Computed values

crystal & space group & system & method & remark & result \\
\hline
Ta2Ni & I4/mmm & on the lattice of Ta2Pt & DFT-PBEsol & - & single-crystal elastic constant C44 54.88 GPa \\
Au6ZnGa & P-6m2 & - & PET-OMAD-S (machine-learned potential) & - & single-crystal elastic constant C44 10.42 GPa; Poisson's ratio (Hill) 0.452; longitudinal acoustic velocity (polycrystalline average) 3.141 km/s; speed of sound (shear waves, polycrystal) 0.929 km/s; Debye temperature from elastic constants 124.1 K \\
Co6N & P-31m, No. 162 & - & MACE-MPA-0 (machine-learned potential) & - & single-crystal elastic constant C44 80.63 GPa; Poisson's ratio (Hill) 0.290; longitudinal acoustic velocity (polycrystalline average) 5.882 km/s; speed of sound (shear waves, polycrystal) 3.198 km/s; Debye temperature from elastic constants 491.5 K \\
TaTi3P2 & I4mm, No. 107 & - & DFT-PBEsol & - & single-crystal elastic constant C44 98.52 GPa; Poisson's ratio (Hill) 0.280; longitudinal acoustic velocity (polycrystalline average) 6.513 km/s; speed of sound (shear waves, polycrystal) 3.602 km/s; Debye temperature from elastic constants 491.0 K \\
MgLa2SiS6 & R-3, No. 148 & - & SevenNet-0 (machine-learned potential) & - & single-crystal elastic constant C44 7.90 GPa; Poisson's ratio (Hill) 0.406; longitudinal acoustic velocity (polycrystalline average) 4.346 km/s; speed of sound (shear waves, polycrystal) 1.727 km/s; Debye temperature from elastic constants 210.3 K \\
ScMnSnN & P-6m2, No. 187 & - & MACE-MPA-0 (machine-learned potential) & - & single-crystal elastic constant C44 39.36 GPa; Poisson's ratio (Hill) 0.271; longitudinal acoustic velocity (polycrystalline average) 4.687 km/s; speed of sound (shear waves, polycrystal) 2.626 km/s; Debye temperature from elastic constants 344.0 K \\
Ti2CrRuN4 & P-6m2, No. 187 & - & SevenNet-l3i5 (machine-learned potential) & - & single-crystal elastic constant C44 16.79 GPa; Poisson's ratio (Hill) 0.398 \\
CsSbN2 & Fd-3m, No. 227 & - & DFT-PBEsol & - & single-crystal elastic constant C44 60.28 GPa; Poisson's ratio (Hill) 0.326; longitudinal acoustic velocity (polycrystalline average) 4.952 km/s; speed of sound (shear waves, polycrystal) 2.514 km/s; Debye temperature from elastic constants 298.5 K \\
Nb4ZrC3 & P63/mmc & - & MACE-MPA-0 (machine-learned potential) & - & single-crystal elastic constant C44 31.42 GPa; Poisson's ratio (Hill) 0.371; longitudinal acoustic velocity (polycrystalline average) 6.396 km/s; speed of sound (shear waves, polycrystal) 2.897 km/s; Debye temperature from elastic constants 404.9 K \\
Sr4CaO5 & I4/m, No. 87 & - & MACE-MPA-0 (machine-learned potential) & - & single-crystal elastic constant C44 56.62 GPa; Poisson's ratio (Hill) 0.226; longitudinal acoustic velocity (polycrystalline average) 5.994 km/s; speed of sound (shear waves, polycrystal) 3.565 km/s; Debye temperature from elastic constants 458.1 K \\
Ni4BGe & P4/mmm, No. 123 & using the Ni4BSi cell parameters & PET-OMat-S (machine-learned potential) & - & single-crystal elastic constant C44 27.05 GPa; Poisson's ratio (Hill) 0.401; longitudinal acoustic velocity (polycrystalline average) 6.005 km/s; speed of sound (shear waves, polycrystal) 2.445 km/s; Debye temperature from elastic constants 371.4 K \\
PbBi2HfO6 & R3 & on the lattice of CaBi2HfO6 & MACE-MPA-0 (machine-learned potential) & - & single-crystal elastic constant C44 32.57 GPa; Poisson's ratio (Hill) 0.406 \\
MgBeZn2Se4 & I-42m, No. 121 & - & MACE-MPA-0 (machine-learned potential) & - & single-crystal elastic constant C44 37.46 GPa; Poisson's ratio (Hill) 0.299; longitudinal acoustic velocity (polycrystalline average) 4.644 km/s; speed of sound (shear waves, polycrystal) 2.488 km/s; Debye temperature from elastic constants 291.9 K \\
Sc5C & R-3m & - & MACE-MPA-0 (machine-learned potential) & - & single-crystal elastic constant C44 26.26 GPa; Poisson's ratio (Hill) 0.252; longitudinal acoustic velocity (polycrystalline average) 5.787 km/s; speed of sound (shear waves, polycrystal) 3.334 km/s; Debye temperature from elastic constants 398.1 K \\
Zr4AuAsO2 & P-6m2, No. 187 & - & MACE-MPA-0 (machine-learned potential) & - & single-crystal elastic constant C44 71.99 GPa; Poisson's ratio (Hill) 0.371; longitudinal acoustic velocity (polycrystalline average) 5.189 km/s; speed of sound (shear waves, polycrystal) 2.351 km/s; Debye temperature from elastic constants 308.1 K \\
BaOsGeO6 & P312, No. 149 & - & SevenNet-l3i5 (machine-learned potential) & - & single-crystal elastic constant C44 31.49 GPa; Poisson's ratio (Hill) 0.337; longitudinal acoustic velocity (polycrystalline average) 4.682 km/s; speed of sound (shear waves, polycrystal) 2.321 km/s; Debye temperature from elastic constants 315.1 K \\
Pt3Cu2 & R-3m, No. 166 & - & MEAM (force field) & - & single-crystal elastic constant C44 44.35 GPa; Poisson's ratio (Hill) 0.379; longitudinal acoustic velocity (polycrystalline average) 4.111 km/s; speed of sound (shear waves, polycrystal) 1.815 km/s; Debye temperature from elastic constants 252.6 K \\
Co5Pd3 & R3m, No. 160 & - & PET-OMat-S (machine-learned potential) & - & single-crystal elastic constant C44 65.75 GPa; Poisson's ratio (Hill) 0.306; longitudinal acoustic velocity (polycrystalline average) 5.308 km/s; speed of sound (shear waves, polycrystal) 2.805 km/s; Debye temperature from elastic constants 399.7 K \\
Pd2NiSiGe2 & P-4m2, No. 115 & - & MACE-MPA-0 (machine-learned potential) & - & single-crystal elastic constant C44 48.65 GPa; Poisson's ratio (Hill) 0.392 \\
FeNi4Zn2Sn & P4/mmm, No. 123 & - & MACE-MPA-0 (machine-learned potential) & not the ground state; doubtful: it relaxed to a cell whose proportions differ from the given one's by over 8% & single-crystal elastic constant C44 86.35 GPa; Poisson's ratio (Hill) 0.349; longitudinal acoustic velocity (polycrystalline average) 4.921 km/s; speed of sound (shear waves, polycrystal) 2.369 km/s; Debye temperature from elastic constants 337.7 K \\
TiNiAl & P63/mmc, No. 194 & using the TiPdAl cell parameters & PET-OMat-S (machine-learned potential) & - & single-crystal elastic constant C44 21.62 GPa; Poisson's ratio (Hill) 0.328; longitudinal acoustic velocity (polycrystalline average) 5.078 km/s; speed of sound (shear waves, polycrystal) 2.569 km/s; Debye temperature from elastic constants 344.2 K \\
B2PSb & R3m, No. 160 & - & SG4 & - & single-crystal elastic constant C44 93.57 GPa; Poisson's ratio (Hill) 0.196; Vickers hardness HV from an empirical formula 15.18 GPa; longitudinal acoustic velocity (polycrystalline average) 7.306 km/s; speed of sound (shear waves, polycrystal) 4.494 km/s; Debye temperature from elastic constants 604.9 K \\
Cr3Mn4 & I4/mmm, No. 139 & - & MEAM (force field) & - & single-crystal elastic constant C44 86.33 GPa; Poisson's ratio (Hill) 0.313; longitudinal acoustic velocity (polycrystalline average) 5.728 km/s; speed of sound (shear waves, polycrystal) 2.988 km/s; Debye temperature from elastic constants 431.8 K \\
HfPdAg & I4mm, No. 107 & - & MACE-MPA-0 (machine-learned potential) & - & single-crystal elastic constant C44 62.35 GPa; Poisson's ratio (Hill) 0.346 \\